Computed values

- Ga4O3 (Pnnm): r²SCAN atomic volume 14.5 A^3/atom
- Co3S4 (C2/m): r2SCAN+rVV10 net magnetization 0.00 Bohr magnetons per atom
- TaNb2O5 (P1): r²SCAN density 7.18 g/cm³, decomposition energy (negative if stable) 4 meV per atom, cohesive energy E_c 7.10 eV per atom
- LiSi3BO8 (P-1): G₀W₀@r2SCAN offset of the lowest direct bandgap above the fundamental bandgap in one-shot GW before excitonic corrections 0.13 eV
- VPdCuP2 (P-4m2): r2SCAN+rVV10 net magnetization 0.00 Bohr magnetons per atom
- Sc2Te2S (Ibca): r2SCAN+rVV10 E_f -1.57 eV per atom
- MnIr4AlB2 (R-3m): r²SCAN E_f -0.44 eV per atom
- SrGdMnCrO6 (P21), (001) face: r2SCAN+U specific surface energy 1.39 J/m2
- NiMn2WO6 (R3): r2SCAN+U density 6.67 g/cm³, decomposition energy (negative if stable) 40 meV per atom
- HfFe3Ag2As4 (Pm): r2SCAN+rVV10 E_f -0.17 eV per atom
- Co4ZnGa3 (Im-3m): r²SCAN E_f -0.14 eV per atom
- MgBe2P2 (P-3m1), (0001) face: r²SCAN specific surface energy 0.58 J/m2